Simulation summary

ZnCu4La5 (space group P4/mmm, no. 123), (101) slab, 14.1 Å thick film / r2SCAN+rVV10 / density of electronic states g(E) within roughly 0.2 eV on either side of the Fermi level: 0.790 states/eV per atom
In6TiSc5 (space group Immm, no. 71), (001) slab, 19.9 Å thick film / DFT-r2SCAN / density of electronic states g(E) within roughly 0.2 eV on either side of the Fermi level: 0.577 states/eV per atom / maximum atom-resolved spin moment: 1.464 μB
ZrCu2Ga (space group Fm-3m), (110) surface, 4.3 Å film / HISS / density of electronic states g(E) within roughly 0.2 eV on either side of the Fermi level: 0.569 states/eV per atom
Pt8Co (space group I4/mmm, no. 139), (100) slab, 16.5 Å thick film / vdW-DF2 / density of electronic states g(E) within roughly 0.2 eV on either side of the Fermi level: 1.449 states/eV per atom / spin polarisation near the Fermi level: -22.56 % / maximum atom-resolved spin moment: 1.954 μB
SrPtAl2 (space group R-3m), (11-20) surface, 4.3 Å film / DFT-HSE06 / density of electronic states g(E) within roughly 0.2 eV on either side of the Fermi level: 0.489 states/eV per atom
Ga2Mg4Sr (space group Cmmm, no. 65) / MS0 / density of electronic states g(E) within roughly 0.2 eV on either side of the Fermi level: 0.406 states/eV per atom
SnCu8 (space group I4/mmm, no. 139), (001) slab, 3.7 Å thick film / DFT-HSE06 / density of electronic states g(E) within roughly 0.2 eV on either side of the Fermi level: 0.279 states/eV per atom
RhLaBN (space group P4/nmm, no. 129), (001) slab, 7.5 Å thick film / DFT-PBEsol / density of electronic states g(E) within roughly 0.2 eV on either side of the Fermi level: 0.332 states/eV per atom